First-principles data

compound & symmetry & theory & remark & result \\
\hline
KAgSiF$_{6}$ & P312 & PET-MAD-S 1.6 (machine-learned potential) & - & bulk modulus 30 GPa \\
Au$_{2}$GeSe$_{2}$Te & Imm2 & PBEsol & without LO-TO splitting & highest zone-center phonon 243 cm⁻¹ \\